{"formula": "CaTe2O5", "sg": "Pbcn", "xc": "r2SCAN meta-GGA", "elastic stiffness constant C11 [GPa]": 71.5, "elastic stiffness constant C12 [GPa]": 25.8, "elastic stiffness constant C13 [GPa]": 44.3, "elastic stiffness constant C22 [GPa]": 80.8, "elastic stiffness constant C23 [GPa]": 25.5, "elastic stiffness constant C33 [GPa]": 59.8}
{"formula": "SrCuSbOSe2", "sg": "P21/m", "xc": "r2SCAN meta-GGA", "elastic stiffness constant C44 [GPa]": 29.2, "elastic stiffness constant C55 [GPa]": 26.5, "elastic stiffness constant C66 [GPa]": 20.7, "elastic stiffness constant C15 [GPa]": 2.3, "elastic stiffness constant C25 [GPa]": -4.7, "elastic stiffness constant C35 [GPa]": 10.8}
{"formula": "La3CuAl2O9", "sg": "P-3m1", "xc": "r2SCAN meta-GGA", "elastic stiffness constant C11 [GPa]": 380, "elastic stiffness constant C12 [GPa]": 119, "elastic stiffness constant C13 [GPa]": 111, "elastic stiffness constant C33 [GPa]": 387, "elastic stiffness constant C44 [GPa]": 123, "elastic stiffness constant C14 [GPa]": 10.1}
{"formula": "Na4Ga3Ge3O12(BH4)", "sg": "P-43n", "xc": "r2SCAN meta-GGA", "elastic stiffness constant C11 [GPa]": 72.7, "elastic stiffness constant C12 [GPa]": 43.7, "elastic stiffness constant C44 [GPa]": 27.4}
{"formula": "Ca3CuSn3", "sg": "C2/m", "xc": "r2SCAN meta-GGA", "elastic stiffness constant C11 [GPa]": 92.1, "elastic stiffness constant C12 [GPa]": 22.5, "elastic stiffness constant C13 [GPa]": 26.1, "elastic stiffness constant C22 [GPa]": 94.9, "elastic stiffness constant C23 [GPa]": 29.9, "elastic stiffness constant C33 [GPa]": 89.0}
{"formula": "scandium iron carbide Sc2Fe2C3", "sg": "C2/m", "xc": "r2SCAN meta-GGA", "elastic stiffness constant C11 [GPa]": 274, "elastic stiffness constant C12 [GPa]": 107, "elastic stiffness constant C13 [GPa]": 75.2, "elastic stiffness constant C22 [GPa]": 283, "elastic stiffness constant C23 [GPa]": 42.1, "elastic stiffness constant C33 [GPa]": 338}
{"formula": "ThZr2F12", "sg": "C2/m", "xc": "r2SCAN meta-GGA", "elastic stiffness constant C46 [GPa]": -7.1}
{"formula": "sodium zinc chloride Na2ZnCl4", "sg": "Pnma", "xc": "r2SCAN meta-GGA", "elastic stiffness constant C11 [GPa]": 25.3, "elastic stiffness constant C12 [GPa]": 13.4, "elastic stiffness constant C13 [GPa]": 14.4, "elastic stiffness constant C22 [GPa]": 26.7, "elastic stiffness constant C23 [GPa]": 14.8, "elastic stiffness constant C33 [GPa]": 41.8}
{"formula": "barium magnesium gallium silicide BaMg2GaSi", "sg": "I4mm", "xc": "r2SCAN meta-GGA", "elastic stiffness constant C11 [GPa]": 90.5, "elastic stiffness constant C12 [GPa]": 27.3, "elastic stiffness constant C13 [GPa]": 27.6, "elastic stiffness constant C33 [GPa]": 81.0, "elastic stiffness constant C44 [GPa]": 49.7, "elastic stiffness constant C66 [GPa]": 37.6}
{"formula": "Mn-Ir compound MnIr5", "sg": "P2/m", "xc": "r2SCAN meta-GGA", "elastic stiffness constant C44 [GPa]": 179, "elastic stiffness constant C55 [GPa]": 156, "elastic stiffness constant C66 [GPa]": 208, "elastic stiffness constant C15 [GPa]": -41.0, "elastic stiffness constant C25 [GPa]": 34.7, "elastic stiffness constant C35 [GPa]": -10.3}
{"formula": "La-In compound LaIn5", "sg": "Immm", "xc": "r2SCAN meta-GGA", "elastic stiffness constant C11 [GPa]": 77.1, "elastic stiffness constant C12 [GPa]": 43.7, "elastic stiffness constant C13 [GPa]": 44.8, "elastic stiffness constant C22 [GPa]": 77.5, "elastic stiffness constant C23 [GPa]": 31.1, "elastic stiffness constant C33 [GPa]": 70.5}
{"formula": "SrNiCo2F8", "sg": "P2/m", "xc": "r2SCAN+U", "elastic stiffness constant C44 [GPa]": 23.7, "elastic stiffness constant C55 [GPa]": 76.1, "elastic stiffness constant C66 [GPa]": 30.4, "elastic stiffness constant C15 [GPa]": 5.5, "elastic stiffness constant C25 [GPa]": 23.7, "elastic stiffness constant C35 [GPa]": 10.6}
{"formula": "magnesium indium fluoride MgInF5", "sg": "C2/c", "xc": "r2SCAN meta-GGA", "elastic stiffness constant C11 [GPa]": 201, "elastic stiffness constant C12 [GPa]": 32.2, "elastic stiffness constant C13 [GPa]": 61.5, "elastic stiffness constant C22 [GPa]": 170, "elastic stiffness constant C23 [GPa]": 71.7, "elastic stiffness constant C33 [GPa]": 148}
{"formula": "H2O", "sg": "Cmc21", "xc": "r2SCAN+rVV10", "elastic stiffness constant C44 [GPa]": 5.0, "elastic stiffness constant C55 [GPa]": 4.3, "elastic stiffness constant C66 [GPa]": 5.0}
{"formula": "potassium lithium cerium sulfide KLiCeS3", "sg": "P21/m", "xc": "r2SCAN+rVV10", "elastic stiffness constant C46 [GPa]": 6.2}
{"formula": "UVC2", "sg": "Pnma", "xc": "r2SCAN meta-GGA", "elastic stiffness constant C11 [GPa]": 491, "elastic stiffness constant C12 [GPa]": 167, "elastic stiffness constant C13 [GPa]": 163, "elastic stiffness constant C22 [GPa]": 313, "elastic stiffness constant C23 [GPa]": 173, "elastic stiffness constant C33 [GPa]": 462}